Q: What does HSE06 ΔSCF on r²SCAN+rVV10 geometries give for an F atom (bonded to Mo, and to 2 La of the surface) of intact adsorbed MoF6 on (0001) face of hexagonal-phase La2O3 after hydroxylation, with OH at an areal density of 10.0 nm⁻² (θ = 0.83 nm⁻²) (remark: not checked against measurements; one of several forms of this termination; the surface is metastable, as it has a lower form; a bond of the surface opens; a little less sure, as it converged slowly)?
A: The core-level F 1s binding-energy shift (relative to F bonded to Mo in gaseous MoF6) is -5.04 eV.

Q: What does DFT (PBEsol) give for Ru segregated to a substitutional site at the Σ5 (210)[001] STGB in fcc Cu (0 K tensile test normal to the GB at fixed cross section, one Ru solute per 0.14 nm² of GB, bicrystal model with 30 sites, 3.6 Å smallest width and 12 Å GB spacing, elongation relative to the clean bicrystal, tension positive) (remark: not fully relaxed)?
A: The normal stress (at 30% strain) is 16.0 GPa.

Task: estimate the HISS result for the K–C complex (K(i)–C(O)) in alpha-quartz SiO2 (total spin moment of 2 μB in the +1 charge state and 1 μB in the 0 charge state, with a metastable structure in the +1 charge state) (remark: this method missed its lab check).
Answer: transition level above valence band (+1/0) 2.95 eV and transition level below conduction band (+1/0) 6.02 eV

Q: What does rev-vdW-DF2 give for the reaction CO2* → CO* + O* on Ir(211) precovered with 9.1 CO per nm² (surface cell area 1.09 nm²) (remark: this method missed its lab check on clean surfaces' barriers)?
A: The activation barrier from the adsorbed reactant is 1.07 eV, the reverse activation barrier from the separately adsorbed products is 0.72 eV and the energy of the transition state relative to the gas-phase reactant is 0.89 eV.

Task: estimate the transition-state theory on r²SCAN+rVV10 result for the reaction Si-H + HBr → Si-Br + H2 of one molecule with one Si-H bond in amorphous SiCN:H with a hydrogen content of 21 at.% (simulation cell Si46N32C26H28) (at one 1.49 Å bond picked for a low transition state, with the attacked Si bonded to H at 1.49, N at 1.81, C at 1.94 and C at 2.13 Å, and the leaving H to 1 Si) (remark: not checked against measurements; the glass is a bond-switching model; the highest of 2 saddles; no tunnelling or back reaction).
Answer: log10 of the prefactor in s⁻¹ (including the zero-point term, 25 °C) 13.0, log10 of the prefactor in s⁻¹ (including the zero-point term, 400 °C) 13.1 and log10 of the prefactor in s⁻¹ (including the zero-point term, 900 °C) 13.2

Task: estimate the r2SCAN meta-GGA result for polar orthorhombic (Pca21) ZrO2 with Sr on 3.12% of the cation sites and Ta on 6.25% of the cation sites (stress-free, one quasi-random Zr29Ta2SrO64 cell, uniform polarization reversal through the tetragonal structure) (remark: not checked against measurements).
Answer: switching barrier 40.1 meV per formula unit, energy of the reversed state relative to the start, with the dopants left in place -5.0 meV per formula unit and spontaneous polarization (half the charge switched along c) 51.3 μC/cm²

Task: estimate the rev-vdW-DF2//r²SCAN+rVV10 result for the etch step CH3Cl(g) → CH3 (on 1 Al) + Cl (on 1 Al and 2 Ni) (CH3Cl breaking its C-Cl bond) on pristine NiAl(110) surface (0.92 nm² surface cell) (remark: not checked against measurements).
Answer: activation barrier (from the adsorbed state) 0.81 eV, transition-state energy (relative to the separated reactants) 0.49 eV, reverse barrier 1.51 eV and overall barrier (largest rise from any state to a later one) 0.81 eV

Task: estimate the RPBE//r²SCAN+rVV10 result for the reaction W(CO)6 → W(CO)5* + CO* (dissociative adsorption) on bare Nb(110) (1.23 nm² cell) (remark: not checked against measurements).
Answer: adsorption energy before reaction (negative if bound) -3.95 eV